Computed values

monoclinic NiAuSn<sub>6</sub> (110) in C2/m, film 9.9 angstroms in thickness by HSE06 => vacuum work function 4.29 eV
monoclinic GeBiGaTe<sub>4</sub> in C2/m, isolated sheet, 1L by LDA (remark: doubtful) => vacuum work function 4.95 eV
tetragonal BaCaZn (101) in P4/nmm, film 11.1 angstroms in thickness by r²SCAN+SOC => vacuum work function 2.84 eV
tetragonal SrPdP (100) in I4<sub>1</sub>md, film 10.5 angstroms in thickness by r2SCAN => vacuum work function 3.24 eV
RuZn3 in I4/mmm, (100) surface, 3.7 Å film by PBEsol => vacuum work function 3.90 eV
tetragonal TiPt<sub>2</sub>Cu (110) in P4/mmm, film 11.4 angstroms in thickness by r2SCAN => vacuum work function 4.77 eV
tetragonal Hf<sub>4</sub>AlP (101) in P4/mcc, film 8.2 angstroms in thickness by r2SCAN => vacuum work function 3.57 eV
rhombohedral Sc<sub>2</sub>SiS (11-20) in R-3m, film 9.2 angstroms in thickness by r2SCAN => vacuum work function 4.06 eV
CsCl-type LuCd (110), film 10.2 angstroms in thickness by HSE06 => vacuum work function 3.87 eV
V2Ru, (0001) film, about 13 Å thick ({111} on the underlying cubic axes) by LDA => vacuum work function 3.73 eV
orthorhombic SrZn<sub>2</sub>InGa (100) in Imm2, film 8.7 angstroms in thickness by MS-PBEl => vacuum work function 3.51 eV
tetragonal HfFeGe (001) in P4/nmm, film 12.4 angstroms in thickness by HSE06 => vacuum work function 3.78 eV